Computed values

Within r2SCAN+rVV10, rutile-structured TiO2 with Ti-site co-substitution of 1 Sc and 1 Sb per 16-f.u. supercell (lowest-energy arrangement found, fully relaxed cell, Fmm2) (remark: not checked against measurements; its symmetry isn't settled) is found to have an O-projected weight of the valence band edge of 0.97 and a normalized projection of the CBM onto Ti atoms of 0.95.

thermal-mode ALD Rh on Rh(100) (precursor: Rh(CH2CHCH2)(CO)2, co-reactant: H2) (doses: 10 Pa for 2 s then 100 Pa for 10 s, with 5 s purges) was studied in a mean-field microkinetic model on r2SCAN+rVV10//rev-vdW-DF2 (worse than guessing on published processes) (remark: this model missed its lab check; the model has no sink for the precursor's carbon, so any that stays limits growth; saturation is unsure, as dense layers rebuild the surface), where its minimum ALD-window substrate temperature (50–400 °C scanned) equals 125 °C.

O on Si's site at the single Shockley stacking fault (3,1) on (0001) in SiC (P63mc) (4H polytype, Zhdanov numbers counted towards the Si face, charge 0, relative to its hexagonal site in the bulk) was studied in HSE06 on r2SCAN geometries (VASP) (remark: not checked against measurements), where its relative defect energy ΔE at a cubic (k) site 0.9 Å from the fault mid-plane towards the anion-polar face equals 0.006 eV, its site energy at 1.6 Å from the fault center toward the cation face (hexagonal stacking) equals -0.011 eV and its site energy at 4.1 Å from the fault center toward the cation face (hexagonal stacking) equals -0.011 eV.

Within PW6B95-D3(BJ)//ωB97X-D3(BJ), the gas-phase abstraction Co(acac)2 + Cl → Co(CH3C(O)CHC(CH2)O)(acac) + HCl (acac: acetylacetonate) (remark: the same calculation in ωB97M-V missed its lab check on activation energies) is found to have an activation enthalpy at 298 K (from separated reactants, quintet path) of -27.3 kJ/mol.

Within r2SCAN ΔSCF, the Sn_Hf-Cu_i complex in monoclinic HfO2 (P21/c) (charge -1, atom: Cu with 3 O at 1.95 to 2.07 Å, 1 Sn at 2.42 Å and 3 Hf at 2.71 to 2.85 Å, part of the defect) (remark: such values missed their lab check, which had only other elements) is found to have a Cu 2p core-level shift with respect to Cu_Hf in the -3 charge state of 2.35 eV, an initial-state contribution to the Cu 2p core-level shift relative to substitutional Cu on the Hf site in charge state -3 of 2.77 eV and a final-state relaxation contribution to the Cu 2p BE shift (reference: Cu on the Hf sublattice at charge -3) of -0.42 eV.

Within LAK on r2SCAN geometries, a Zn atom (bonded to 4 O; 3.93 Å from the defect) at an O vacancy with one H 4.1 Å away (charge -1; as H on metal; the missing O was bonded to 1 In and 3 Zn; the metals nearest to the vacant site are In at 1.4 Å, Zn at 1.8 Å, Zn at 2.1 Å, Zn at 2.7 Å and Zn at 3.3 Å) in amorphous In-Zn-O with In:Zn = 1:3 (remark: such values missed their lab check; a learned potential made the glass; it may ionize in a larger cell; metals trap two of the electrons, and in HSE06 such forms are almost never as stable as charge +1) is found to have a C_Q (e²qQ/h) of ⁶⁷Zn of 16.3 MHz.

Within RPBE//r2SCAN+rVV10, the reaction Al* + F* + Si(CH3)3(OCH3)(g) → Al(OCH3)* + SiF(CH3)3(g) at a top Al atom (originally bonded to 3 N and 3 F) on AlN(0001) with three F for every four top Al atoms (surface unit cell of 1.33 nm²) (remark: not checked against measurements; the polar slab has an unscreened field) is found to have a ligand-uptake reaction energy of -0.64 eV.

Within HSE, the Hf_Y-Zr_Y complex in bixbyite Y2O3 (charge +1, spin 1/2, on the Y site with 6 O at a mean 2.28 Å and the Y site with 6 O at a mean 2.28 Å, about C1 symmetry, nucleus: O with 1 Zr at 2.13 Å and 3 Y at 2.26 to 2.33 Å, 2.13 Å from the atom with the most spin) is found to have an isotropic ¹⁷O hyperfine constant A_iso of -9.96 MHz, an A_dip(¹⁷O) (A∥ = A_iso + 2A_dip) of -5.35 MHz, an oxygen-17 quadrupole coupling constant (QCC) of -1.42 MHz, an EFG asymmetry (Vxx − Vyy)/Vzz of 0.78, a spin density integrated over the atom's Voronoi cell of 0.083 electrons and a s-orbital spin population in the atom's PAW sphere of 0.001 electrons.

Within r2SCAN+rVV10, the etch step (*Ge)GeH3 + *Ge-H → *Ge + *Ge + GeH4(g) (GeH4 leaving, with a neighbour's H; once the site has reacted with 2 H2) on Ge(111), with one H on each top Ge atom (1.25 nm² cell) (remark: its k-points omit Γ, so the gap may be too wide) is found to have a pre-reaction highest occupied energy level of the slab with respect to vacuum of -4.74 eV and a lowest unoccupied level of the slab relative to the vacuum level before reaction of -3.20 eV.

Within PBEsol ΔSCF on r2SCAN+rVV10 geometries, a Si atom (bonded to 2 F, and to N of the surface) of intact adsorbed SiF2 on bare, unpassivated (100) TiN (adsorption density 0.86 nm⁻²) (remark: its lab check passed, but had no case like this) is found to have a Si 2p3/2 binding energy (referenced to the Fermi level, calibrated to one measured line) of 101.38 eV.

The ligand transfer F* + Zn(CH3)2 → CH3* + ZnF(CH3), which hands CH3 to a top Al atom (originally bonded to 6 F) on (01-12) surface of α-AlF3 at its hexacoordinate site (surface unit cell of 1.92 nm²) was studied in rev-vdW-DF2//r2SCAN+rVV10 (remark: not checked against measurements), where its energy of the deepest minimum found relative to the separated reactants equals -1.27 eV and its ΔE_reaction, most strongly bound state found to noninteracting products equals 2.14 eV.

Within transition-state theory with Eckart tunneling on PW6B95-D3(BJ)//ωB97X-D3(BJ), the gas-phase protolysis MoH2(EtCp)2 + HCl → MoH2(EtCp)Cl + EtCpH (EtCpH: 1-ethylcyclopentadiene) (remark: the same calculation in ωB97M-V missed its lab check on rates) is found to have a log10(k∞/cm³ molecule⁻¹ s⁻¹) at 100 °C of -28.3, a log10(k∞/cm³ molecule⁻¹ s⁻¹) at 200 °C of -25.2, a log10(k∞/cm³ molecule⁻¹ s⁻¹) at 300 °C of -23.2 and a log10(k∞/cm³ molecule⁻¹ s⁻¹) at 400 °C of -21.8.